Simulation summary

[SevenNet-l3i5 (machine-learned potential)] Na2SnBr4 [Cmmm], neutral Br vacancy (5-fold site), 28-atom cell, from the pure elements: formation energy = 2.1 eV
[MS0] Bi5SbS3Te6, Se on the Te site (site 2 of 6) in a sheet, site fraction 1/12 (remark: doubtful): E_vac − E_VBM = 5.2 eV
[SCAN] TaO2F [Imma], neutral Ta vacancy, 32-atom cell, from the pure elements (remark: doubtful: it includes the strain energy of another functional's geometry): formation energy = 17.2 eV
[SevenNet-l3i5 (machine-learned potential)] Co3NiB4 [Cm]: E_f = -0.4 eV/atom
[LDA] manganese disulfide (MnS2), Fe on the Mn site in a sheet, Fe doping level: 8.33%: electron work function = 5.8 eV
[PBEsol] (001) Pd2SnP surface [#62], thickness t = 13.6 Å: γ_surf = 1.4 J m-2
[GFN1-xTB (tight binding)] Nb2W2S7Te [#156], neutral S-on-W antisite defect (site 2 of 2), 36 atoms per supercell (remark: doubtful: the cells may differ in a second way, such as a distortion that only some of them made, so their differences needn't come from the stated change): N(E) within ~0.4 eV of EF = 0.572 states/eV per atom
[HSE06] ordered W0.5Mo0.5S2, two-dimensional crystal: calculated maximum bandgap in the neighbourhood of the Fermi energy = 2.292 eV, calculated electronic gap between occupied and empty levels = 2.292 eV
[r²SCAN] Ba4CuAgAu2O8 [#139]: calculated band gap Eg = 0.0 eV
[SOGGA11] Nb3In [#123], Hg on the In site, site fraction 1/8: ΔE_sub = 0.2 eV
[PBEsol] (001) Cs2HgF4 surface [#139], thickness t = 21.4 Å: γ_surf = 0.1 J m-2
[r²SCAN] Sr2AuZn4Sn3 [#115], neutral vacant Sr site, 30-atom supercell, referenced to the pure elements: formation energy = 3.1 eV
[r²SCAN+SOC] W3O8 [#13], Ta on the W site (site 1 of 2), Ta doping level: 16.7% (remark: doubtful: the average over energy may be far from the value at the Fermi level itself, and can even change the other way): N(E) within ~0.4 eV of EF = 0.320 states/eV per atom
[HSEsol] CaAg2SiSe4 [I222]: calculated band gap Eg = 0.8 eV
[r²SCAN+D3(BJ)-ATM] ilmenite-type zinc metastannate [#148], Be on the Sn site, site fraction 1/8: net spin magnetic moment per cell = 2 μB, largest local magnetic moment (spin contribution) = 0.321 μB
[HSE06] Nb2Co2GaAs [#122]: E_f = -0.4 eV/atom